DFT results

At the DFT (PBEsol) level, ordered MgHf₀.₅Zr₀.₅N₂ [P2/m] (biaxial ε∥ = +1%, (001) plane) (remark: doubtful) shows an average electron effective mass of 0.34 m_e.
According to r2SCAN meta-GGA, BaLaNSe [Pca21] has an average electron effective mass of 0.51 m_e.
According to r²SCAN+rVV10, C4H4Cl2HgN2O [P21/c] (at 4.5 GPa) has an average electron effective mass of 1.53 m_e.
According to r2SCAN meta-GGA, ordered Ba₀.₂₅Ca₀.₇₅Se [Cmmm] (remark: doubtful) has an average electron effective mass of 0.42 m_e.
At the rev-vdW-DF2 level, ordered Mg₀.₅Cd₀.₅Sn₂O₃ [Pm] shows an average electron effective mass of 0.76 m_e.
According to DFT (PBEsol), SrTaAsO6 [P312] has an average electron effective mass of 0.58 m_e.
According to HSE06+D3, niobium(V) fluoride (NbF₅) [P4/n] (external pressure of 6 GPa) has an average electron effective mass of 2.35 m_e.
At the HSE06 hybrid DFT level, ScB₃N₄ [Cm] shows an average electron effective mass of 0.78 m_e.
According to HSE06 hybrid DFT, BaSiCl6 [Fm-3m] has an average electron effective mass of 0.55 m_e.
At the DFT-LDA level, ordered Cd₀.₂₅Mg₀.₇₅O [Pmm2] shows an average electron effective mass of 0.30 m_e.
According to DFT-LDA, AlB3P3As [Cm] has an average electron effective mass of 0.36 m_e.
At the DFT-LDA level, AgLi₂IrH₆ [P3̄m1] shows an average electron effective mass of 0.48 m_e.
At the DFT (PBEsol) level, LiCaLuF6 [P3] (+1.6% uniaxial strain along [1-100]) (remark: doubtful: the differences between the cells may be largely numerical noise or rounding) shows an average electron effective mass of 0.56 m_e.
According to HSE06+D3(BJ), C₆Al₂Cl₁₀N₂S₄ [P1̄] has an average electron effective mass of 2.32 m_e.
According to DFT (PBEsol), β-cristobalite silicon(IV) oxide [I4̄2d] (biaxial ε∥ = +1.2%, (100) plane) has an average electron effective mass of 0.55 m_e. Experiment gives SiO2 (amorphous) an electron mass of 0.5 m_e (film, tunnelling effective mass, thermally grown thin oxide, Fowler-Nordheim tunnelling).
According to r²SCAN-L, CO2-III [Cmce] (-2.4% uniaxial strain along [100]) has an average electron effective mass of 0.74 m_e.
At the r2SCAN meta-GGA level, Ga₅AlP₂As₄ [Pmm2] shows an average electron effective mass of 0.10 m_e.
At the r²SCAN+rVV10 level, C₅FeO₅ [C2/c] shows an average electron effective mass of 3.72 m_e.
At the DFT (PBEsol) level, calcite-type iron(III) borate (uniaxial ε_[0001] = +2%, ε⊥ = 0) (remark: doubtful) shows an average electron effective mass of 1.83 m_e.
At the DFT (PBEsol) level, Sr2C3 [Pnnm] (remark: doubtful) shows an average electron effective mass of 0.65 m_e.
According to r2SCAN meta-GGA, Ba3GeSe4 [P4/mmm] has an average electron effective mass of 0.24 m_e.
According to r2SCAN meta-GGA, K2RuO2F4 [C2/m] (remark: doubtful) has an average electron effective mass of 6.14 m_e.
At the r2SCAN meta-GGA level, Al₆N₅As [R3] shows an average electron effective mass of 0.26 m_e.
At the HSE06+D3 level, carbonyl sulphide (COS) [R3m] shows an average electron effective mass of 1.48 m_e.
According to r²SCAN-L, KYIn₂I₆ [R3] (remark: doubtful) has an average electron effective mass of 1.81 m_e.
According to HSE06 hybrid DFT, Mg₂LuSbO₆ [R3] (constrained to the Mg₂ScSbO₆ lattice) has an average electron effective mass of 0.42 m_e.
According to DFT (PBEsol), Pb2MgS3 [I4/mmm] has an average electron effective mass of 0.19 m_e.
According to r2SCAN meta-GGA, alpha-cadmium diphosphide has an average electron effective mass of 0.51 m_e.
At the GLLB-SC level, Y₂SnTe₄ [Cm] (external pressure of 2 GPa) shows an average electron effective mass of 0.36 m_e.
At the HSE06 hybrid DFT level, MgZn4S3Se2 [R3m] shows an average electron effective mass of 0.18 m_e.
According to HSE06 hybrid DFT, ordered Pb₂CdSe₂.₅Te₀.₅ [P3̄m1] has an average electron effective mass of 0.17 m_e.
At the LMBJ level, CsGeH [P2₁/m] (remark: doubtful) shows an average electron effective mass of 0.27 m_e.